First-principles data

gaseous AlCl2(hmds) (name: (bis(trimethylsilyl)amido)dichloroaluminium) was studied in ωB97X-D3(BJ), where its zero-point energy equals 6.362 eV.
gaseous MgCp(OSiMe3) (name: (cyclopentadienyl)(trimethylsiloxo)magnesium) was studied in ωB97X-D3(BJ), where its zero-point energy equals 5.452 eV.
Within ωB97X-D3(BJ), gaseous SeCl(NEt2)⁺ (doublet, cation of: chloro(diethylamido)selenium) (remark: the ion is at best metastable) is found to have a zero-point energy of 3.857 eV.